Calculated properties

AlMgBa (P4/nmm, no. 129) by r²SCAN -> electronic DOS in a window of about ±0.4 eV centered on the Fermi energy 0.710 states/eV per atom
Sn2Ga3RhY3, film, in (10-10) orientation,, thickness ≈ 12 Å, indices referred to the ordered cell, Ge substituted for the outermost Sn by HSE12s -> work function φ 3.18 eV
NiPt3Co4(010) surface (Immm, no. 71), 5.6 Å thick film by r²SCAN -> electronic DOS in a window of about ±0.2 eV centered on the Fermi energy 0.855 states/eV per atom, DOS spin polarization near EF -61.13 %, largest local spin magnetic moment μ_spin 2.180 Bohr magnetons
SnHfS2Se2 (P3m1, no. 156), Br replacing Se (site 2 of 4), site fraction 1/16 by SG4 (remark: doubtful) -> theoretical width of the largest electronic gap close to EF 0.300 eV